Computed values

rhombohedral CuMg3Zn8 (R3m, rhombohedral) / r2SCAN / Cu 3d projected DOS at the Fermi level (states/eV per Cu atom): 0.073 / Zn 3d projected DOS at the Fermi level (states/eV per Zn atom): 0.006
tetragonal AsS4Sc4 (I4/m, tetragonal) / r2SCAN / Sc 3d projected DOS at the Fermi level (states/eV per Sc atom): 0.53 / As 4s projected DOS at the Fermi level (states/eV per As atom): 0.001 / As 4p projected DOS at the Fermi level (states/eV per As atom): 0.093 / S 3p projected DOS at the Fermi level (states/eV per S atom): 0.043
tetragonal Fe4Pd5Pt (P4/mmm, tetragonal) / r2SCAN / Fe 3d projected DOS at the Fermi level (states/eV per Fe atom): 0.82 / Pd 4d projected DOS at the Fermi level (states/eV per Pd atom): 0.27 / Pt 5d projected DOS at the Fermi level (states/eV per Pt atom): 0.76
monoclinic Pd3Zn7 (C2/m, monoclinic) / r2SCAN / Pd 4d projected DOS at the Fermi level (states/eV per Pd atom): 0.18 / Zn 3d projected DOS at the Fermi level (states/eV per Zn atom): 0.007
monoclinic As3GeLa6P2 (C2/m, monoclinic) / r2SCAN+rVV10 / P 3p projected DOS at the Fermi level (states/eV per P atom): 0.14
CuC5O2N2H3Br (Pmc21) / r2SCAN+rVV10 / Cu 3d projected DOS at the Fermi level (states/eV per Cu atom): 0.94 / C 2p projected DOS at the Fermi level (states/eV per C atom): 0.006 / O 2p projected DOS at the Fermi level (states/eV per O atom): 0.072 / N 2p projected DOS at the Fermi level (states/eV per N atom): 0.065 / H 1s projected DOS at the Fermi level (states/eV per H atom): 0.002 / Br 4p projected DOS at the Fermi level (states/eV per Br atom): 0.28
tetragonal AgTiZn2 (P4/mmm, tetragonal) / r2SCAN / Ti 3d projected DOS at the Fermi level (states/eV per Ti atom): 0.82 / Ag 4d projected DOS at the Fermi level (states/eV per Ag atom): 0.034 / Zn 3d projected DOS at the Fermi level (states/eV per Zn atom): 0.010
rhombohedral N4PtSr8 (R-3m, rhombohedral) / r2SCAN+rVV10 / Sr 4d projected DOS at the Fermi level (states/eV per Sr atom): 0.097 / Pt 5d projected DOS at the Fermi level (states/eV per Pt atom): 0.044 / N 2p projected DOS at the Fermi level (states/eV per N atom): 0.074
tetragonal RuTa4 (I4/m, tetragonal) / r2SCAN / Ta 5d projected DOS at the Fermi level (states/eV per Ta atom): 0.55 / Ru 4d projected DOS at the Fermi level (states/eV per Ru atom): 0.22
CaMg3Pd (Pnma) / r2SCAN / Ca 3d projected DOS at the Fermi level (states/eV per Ca atom): 0.61 / Pd 4d projected DOS at the Fermi level (states/eV per Pd atom): 0.11
tetragonal Cu2GeTe4Zn (I-4, tetragonal) / r2SCAN+rVV10 / Cu 3d projected DOS at the Fermi level (states/eV per Cu atom): 0.012 / Zn 3d projected DOS at the Fermi level (states/eV per Zn atom): 0.001 / Ge 4s projected DOS at the Fermi level (states/eV per Ge atom): 0.004 / Ge 4p projected DOS at the Fermi level (states/eV per Ge atom): 0.001 / Te 5s projected DOS at the Fermi level (states/eV per Te atom): 0.00 / Te 5p projected DOS at the Fermi level (states/eV per Te atom): 0.017
hexagonal As2CoHf6 (P-62m, hexagonal) / r2SCAN / Hf 5d projected DOS at the Fermi level (states/eV per Hf atom): 0.61 / Co 3d projected DOS at the Fermi level (states/eV per Co atom): 0.60 / As 4s projected DOS at the Fermi level (states/eV per As atom): 0.006 / As 4p projected DOS at the Fermi level (states/eV per As atom): 0.046